DFT results

a-SiO2 with a free-OH surface coverage of 1.4 groups/nm², etch step (*O)3SiF + HF(g) + HF(g) → (*O)2SiF2 + *OH + HF(g) (HF breaking the Si-O back bond, with a second HF as the proton's relay), at the Si that starts bonded to F at 1.58, O at 1.62, O at 1.64 and O at 1.66 Å, whose 1.66 Å bond breaks, 1.45 nm² cell; transition-state theory on RPBE//r2SCAN+rVV10 (remark: r2SCAN+rVV10 missed its lab check on barriers; a lower adsorbed state, with the proton already passed, may exist; one patch of a glass that a learned potential made; one site of one small amorphous model; the surface is metastable, as it has a lower form); log10 k (k in s⁻¹, reaction from the adsorbed state, 25 °C): -5.4; log10 k (k in s⁻¹, reaction from the adsorbed state, 250 °C): 2.4; log10 k (k in s⁻¹, reaction from the adsorbed state, 600 °C): 6.5
Si(001)-(2×1):H at an in-plane strain of −3.0%, reaction Ge (second layer) + Si (top layer) → Ge (top layer) + Si (second layer) (direct exchange between the top two layers; the two bonded atoms swap places directly, with no adatom or vacancy to help), 2.22 nm² cell; transition-state theory on rev-vdW-DF2//r2SCAN+rVV10 (remark: not checked against measurements); log10[k(400 °C)/s⁻¹]: -8.0; log10[k(600 °C)/s⁻¹]: -2.9; log10[k(800 °C)/s⁻¹]: 0.3; log10[k(1000 °C)/s⁻¹]: 2.5
clean Si(001)-2×1 with rebonded SB steps, reaction SiH2Cl2(g) → SiHCl2* + H* (dissociative adsorption) at the two atoms of the upper terrace's last dimer (bare Si and bare Si), 4.73 nm² cell; transition-state theory on rev-vdW-DF2//r2SCAN+rVV10 (remark: r2SCAN+rVV10 missed its lab check on barriers; the steps were kept buckled, though a level form with spins is lower in some methods); log10 of the surface reaction rate constant in s⁻¹, starting from the adsorbed state, at 800 °C: 9.9; log10 of the surface reaction rate constant in s⁻¹, starting from the adsorbed state, at 1000 °C: 10.2